Simulation summary

Within r2SCAN+rVV10, methylsilane adsorbed on amorphous HfO2 with 6.7 OH/nm² (1.19 nm² of surface per supercell) (remark: one patch of a glass that a learned potential made) is found to have a nearest-neighbor distance from the molecule's H to surface Hf of 2.61 Å and a total Bader charge of the adsorbed molecule of 0.01 e.